At the HSE06 with spin–orbit coupling level, hole carriers in ordered Mg0.2Cd0.8O in I-4, no. 82 shows an absolute Seebeck coefficient S(T = 600 K) at doping level N = 1e+18 cm⁻³ of 788 μV K⁻¹, an absolute Seebeck coefficient S(T = 600 K) at doping level N = 1e+19 cm⁻³ of 590 μV K⁻¹, an absolute Seebeck coefficient S(T = 600 K) at doping level N = 1e+20 cm⁻³ of 392 μV K⁻¹ and an absolute Seebeck coefficient S(T = 600 K) at doping level N = 1e+21 cm⁻³ of 202 μV K⁻¹.
According to r²SCAN, Li2AlO4B in P21/c, no. 14 (at 600 K) has a lattice contribution to the thermal conductivity along a within one grain of size 100 nm of 2.5 W/m·K, an intragrain lattice thermal conductivity along b for a grain size of 100 nm of 3.9 W/m·K and an intragrain lattice thermal conductivity along c for a grain size of 100 nm of 3.1 W/m·K.
At the r2SCAN with spin–orbit coupling level, Pt3Mg2O8 in C2/m, no. 12 shows an intrinsic carrier concentration at 900 K of 1.2e+16 cm⁻³.
At the r2SCAN with spin–orbit coupling level, n-type conduction in barium aluminum tantalate (Ba2AlTaO6) in Fm-3m, no. 225 shows an absolute Seebeck coefficient S(T = 600 K) at doping level N = 1e+18 cm⁻³ of -710 μV K⁻¹, an absolute Seebeck coefficient S(T = 600 K) at doping level N = 1e+19 cm⁻³ of -512 μV K⁻¹, an absolute Seebeck coefficient S(T = 600 K) at doping level N = 1e+20 cm⁻³ of -318 μV K⁻¹ and an absolute Seebeck coefficient S(T = 600 K) at doping level N = 1e+21 cm⁻³ of -152 μV K⁻¹.